With r²SCAN, we obtain for tetragonal tungsten(VI) oxide (space group P4/ncc, no. 130) (+3% [110] uniaxial strain, lateral dimensions fixed) a lowest zone-centre optic mode frequency (negative when imaginary) of -282.3 cm-1. With PBEsol, we obtain for B₇P₂Bi₃Sb₂ (space group R3m, no. 160) (2.5 GPa) a lowest zone-centre optic mode frequency (negative when imaginary) of 41.00 cm-1. With PBEsol, we obtain for PbLa₂SnO₆ (space group R3, no. 146) a lowest zone-centre optic mode frequency (negative when imaginary) of 84.15 cm-1, an ε_∞ (isotropic average) of 5.229, a zero-frequency electronic refractive index (directional average) of 2.287 and a refractive index difference n_e − n_o of -0.054. Calculations on TiAg₂ (space group P6/mmm, no. 191) with EAM (force field) yield a lowest zone-centre optic mode frequency (negative when imaginary) of -31.32 cm-1.